Calculated properties

With RPBE, we obtain for Sn segregated to the Σ3 (111)[1-10] symmetric tilt GB in body-centred cubic Mo (1.45 solute atoms per nm²) (remark: the same calculation in r2SCAN missed its lab check) a segregation energy at the most stable site, relative to the most stable site in bulk Mo (negative = bound) of -1.04 eV.